Computed values

At the LAK on r2SCAN geometries level, Zn2SnO4 (P4122) with Cl on 6.25% of the O sites (3.1×10²¹ cm⁻³) (periodic array of neutral dopants, site beside 3 Zn and 1 Sn, at the undoped r2SCAN lattice, no spin-orbit coupling) (remark: not checked against measurements) shows a doping-induced shift of the lowest VBM-derived level of -0.241 eV, a share of the valence-band-edge spectral weight in the lowest split level of 11 %, a shift of the second-lowest VBM sublevel (doped − undoped) of -0.165 eV, a weight of the second-lowest split VBM level in the spectral function of 10 %, a doping-induced shift of the third-lowest level into which the valence band edge splits of -0.111 eV and a spectral weight of the third-lowest level of the split top of the valence band of 27 %.

At the ωB97M-V//r2SCAN+rVV10 level, the reaction Hf(CO)2* + 4 F* → Hf vacancy + HfF4(CO)2(g) at a top Hf atom (originally bonded to 6 F) on amorphous form of HfOF2 (surface unit cell of 1.39 nm²) (remark: not checked against measurements; a state may be metastable; one site of one small amorphous model) shows an etch product desorption energy of 3.22 eV.

At the G0W0@ωB97X-D3(BJ)//ωB97X-D3(BJ) level, gaseous BH2(OiPr) (name: isopropoxyborane) shows an ionization energy of occupied level 7, counted from the highest, degenerate levels grouped of 14.4 eV, an ionization energy of occupied level 8, counted from the highest, degenerate levels grouped of 15.4 eV, an ionization energy of occupied level 9, counted from the highest, degenerate levels grouped of 15.6 eV, an ionization energy of occupied level 10, counted from the highest, degenerate levels grouped of 16.0 eV and an ionization energy of occupied level 11, counted from the highest, degenerate levels grouped of 18.4 eV.

At the PBEsol ΔSCF on r2SCAN+rVV10 geometries level, a surface As atom (bonded to 3 Ga, and to Si of the adsorbate; 0.4 Å below the adsorbate-free surface's top heavy atom) beside reacted SiH2I2 (split into H2ISi (on As) and I (on Ga)) on pristine GaAs(110) (adsorbed at an areal density of 0.74/nm²) (remark: its lab check passed, but had no case like this; its calibration, in a metal, may not carry over; other products may be lower) shows an EB(As 3d5/2) (adsorbate-free surface E_vac = 0, calibrated to one experimental line) of 46.27 eV.

At the r2SCAN+rVV10 level, a free-standing (010) film of 6 cation layers cut from polar orthorhombic (Pca21) HfO2 (polar axis c, 2×1 cell, bare, doped with 2 Gd for Hf and 1 O vacancy per 53 Å² cell, dopants in the outermost cation layer at the face with the higher vacuum level before doping) (remark: this method missed its lab check; includes the doped film's leaving its phase with the dopants in the middle) shows a segregation energy relative to the film center (negative if favorable) of 0.164 eV per Gd.

At the optB86b-vdW level, AbA AbA MoSSe bilayer, upper layer Se-Mo-S and lower layer S-Mo-Se (bottom to top) (under 8 GPa of vertical compressive stress, atomic planes lettered upward, capitals mark anions) (remark: not checked against measurements; sensitive to the choice of valence shells) shows a stacking energy (enthalpy) relative to AbA BcB of 319.26 meV per unit cell and a van der Waals gap (distance between facing atomic planes) of 3.262 Å.

At the r²SCAN level, an O atom (bonded to 3 In and 1 Zn; 2.92 Å from the defect) at an O vacancy holding one H (charge +1; as H on metal; the missing O was bonded to 3 In and 1 Zn; nearest metals Zn at 2.0 Å, In at 2.1 Å, In at 2.2 Å, In at 2.8 Å and In at 3.5 Å) in In-Zn-O in the amorphous phase (In:Zn at. ratio 2:1) (remark: not checked against measurements; a learned potential made the glass; without the cell's charged background, about 0.2 eV higher per unit of positive charge; with the core hole its sign may differ) shows an O 1s XPS binding energy shift (initial-state approximation) referenced to the mean of all O sites in the defect-free film of 0.11 eV and an initial-state oxygen 1s core-electron binding energy minus that of the same atom without the defect of 0.17 eV.

At the r²SCAN level, an O atom (bonded to 1 In and 2 Ga at 1.85 to 2.27 Å) in amorphous In-Ga-Zn oxide (In:Ga:Zn = 3:2:1) (defect-free, quenched sample 7) (remark: such values missed their lab check; a learned potential made the glass) shows a C_Q(¹⁷O) of 2.87 MHz and an electric-field-gradient (EFG) asymmetry η of 0.57.